First-principles data

At the LDA level, a Ge substitutional on Al (site 4 of 4) in In2Al4N3P3 in P3m1, trigonal (1/12 substitution) (remark: doubtful: it includes the strain energy of another functional's geometry) shows an energy of substitution of 1.4 eV. According to PBEsol, a K substitutional on Sr (4-fold site) in Sr2CuInO3S in P4/nmm, tetragonal (1/8 substitution) (remark: doubtful) has a total magnetic moment per cell of 0.232 μB and a largest local magnetic moment (spin contribution) of 0.024 μB. According to r²SCAN, NbIrB3 in Cmcm, orthorhombic has a N(E) within ~0.2 eV of E_F of 0.251 states/eV per atom. According to PBEsol, ordered Zr0.5Ti0.5Ge0.5Si1.5 in C2, monoclinic has an average volume per atom of 15 Å³ per atom. According to PBEsol+DMFT, a neutral N monovacancy (next to 6 Ti) in CrTi2NbN4 in R3m, rhombohedral (32-atom host supercell) has a largest paramagnetic-state d-shell local moment at long times of 2.570 μB and a largest instantaneous d-shell magnetic moment of 2.862 μB. At the r²SCAN level, the ordered Mg0.6Zn0.4(100) surface in Immm, orthorhombic (d_slab = 6.6 Å) shows a surface energy per unit area of 0.9 J m-2. At the PBEsol level, La6Co2Pd in P-31m, trigonal shows a bulk modulus K of 22 GPa. At the EV93 level, a neutral B interstitial in FeCo5Al6 in Cmmm (36-atom cell) shows a N(E) within ~0.4 eV of E_F of 0.384 states/eV per atom. At the vdW-DF-cx level, a neutral Zr monovacancy in ordered SrZr0.5Ti0.5O3 in C2/m, monoclinic (40-atom host supercell) (remark: doubtful: the moment doesn't fit the electron count, so bands are partly filled on this k-mesh) shows a total magnetic moment per cell of 3.893 μB and a largest local magnetic moment (spin contribution) of 0.609 μB. At the optB86b-vdW level, a neutral In interstitial in La3Pt2NiIn3 in P31m (27-atom cell) (remark: doubtful: the average over energy may be far from the value at the Fermi level itself, and can even change the other way) shows a N(E) within ~0.4 eV of E_F of 0.585 states/eV per atom. At the PBEsol level, the (100) surface of Ni4Au2Sn7 in C2/m (13.2 Å film) shows an E_vac − E_F of 4.5 eV. According to PET-OMat-S (machine-learned potential), a Ti substitutional on Ta in Ta2V3Rh in P6_3/mmc, hexagonal (1/12 substitution) has an energy of substitution of 0.0 eV. According to r²SCAN, a Si substitutional on Ge in Cu2GeS3 in Cmc2_1, orthorhombic (1/6 substitution) has an energy of substitution of -0.9 eV. According to AM05, a Cd substitutional on In in Rh2PtIn in P4/mmm, tetragonal (1/8 substitution) (remark: doubtful: it includes the strain energy of another functional's geometry) has an energy of substitution of 0.9 eV. According to HSE06+D3, InAlCl6 in C2 has a calculated electronic band gap of 5.3 eV. According to PBEsol+U+D3(BJ)-ATM, a neutral Na monovacancy (site 2 of 3) in Na5NpO6 in C2/m, monoclinic (36-atom host supercell) has a total magnetic moment per cell of 0.976 μB and a largest local magnetic moment (spin contribution) of 0.083 μB. According to HSE06, NaRuO3 in C2/m, monoclinic (remark: doubtful: it includes the strain energy of another functional's geometry) has a ΔE_f of -1.1 eV per atom. According to SevenNet-l3i5 (machine-learned potential), BaIrRhB2 in I-4m2, tetragonal has a stiffness matrix element C44 of 10.96 GPa, a Poisson's ratio from the Hill-averaged bulk and shear moduli of 0.340, a v_L (polycrystal) of 4.008 km s⁻¹, a v_t (polycrystal) of 1.974 km s⁻¹ and a Debye temperature (elastic) of 251.7 K. According to mBEEF, a neutral Y monovacancy (18-fold site) in YNi2Al3 in P6/mmm, hexagonal (relative to the pure elements, supercell of 36 atoms) (remark: doubtful: it includes the strain energy of another functional's geometry) has a defect formation enthalpy ΔH_f of 4.3 eV. According to PBEsol+DMFT, YCu3O4 in Pm-3n has a largest paramagnetic-state d-shell local moment at long times of 0.162 μB and a largest instantaneous d-shell magnetic moment of 0.660 μB. At the mBEEF level, an Au substitutional on Ir (site 2 of 5) in Hf3VIr12 in P4/mmm, tetragonal (1/24 substitution) shows a N(E) within ~0.4 eV of E_F of 0.601 states/eV per atom. According to rVV10, a nanosheet of HfSnS4 in Pmc2_1, orthorhombic (2-layer stack) has an ionization energy of 6.7 eV. According to BEEF-vdW, a neutral Ca-on-Mg antisite defect (14-fold site) in CaMg6Cu6 in P6/mmm, hexagonal (relative to the pure elements, supercell of 39 atoms) (remark: doubtful: it includes the strain energy of another functional's geometry) has a defect formation enthalpy ΔH_f of 0.5 eV. At the PBEsol level, a neutral Pt monovacancy (site 1 of 4) in Mg2Pt9Sn in P4/mmm, tetragonal (24-atom host supercell) shows a N(E) within ~0.4 eV of E_F of 0.692 states/eV per atom. According to PBEsol, ordered MgHf0.25Zr0.75RhGa in P-43m, cubic has a real part of the complex refractive index at 193 nm of 1.324 and a k at 193 nm of 2.044. According to PBEsol, thortveitite-type Mg2P2O7 has a mass per unit volume of 3.147 g/cm³, a mean NN distance of 1.629 angstrom, a cell length a of 6.448 angstrom, a lattice constant b of 8.302 angstrom, a unit-cell edge length c of 4.511 angstrom and a β angle of the conventional unit cell of 103.4 degrees. When Mg2P2O7 (monoclinic, P21/c) is measured, the density is 3.06 g/cm³. At the HSE06 level, K2PdF3Cl in Amm2, orthorhombic (remark: doubtful) shows a calculated largest energy gap near the Fermi level of 3.340 eV. At the HSE06 level, MgCd2O3 in Cmc21 shows an average volume per atom of 15 Å³ per atom. At the HSE06 level, the (100) surface of PtCuAl4 in C2/m (6.7 Å film) (remark: doubtful: it includes the strain energy of another functional's geometry) shows a surface energy per unit area of 1.4 J m-2. At the r2SCAN+D3(BJ)-ATM+SOC level, the TaRh2(010) surface in Cmcm, orthorhombic (d_slab = 11.9 Å) shows a surface energy per unit area of 3.0 J m-2. At the rVV10 level, a Mn substitutional on Hg in HgO in P3_221, trigonal (1/12 substitution) shows an energy of substitution of -2.1 eV. According to HSE06, the LiGeBiTe3(11-20) surface in P3m1, trigonal (d_slab = 6.4 Å) has a surface energy per unit area of 0.4 J m-2.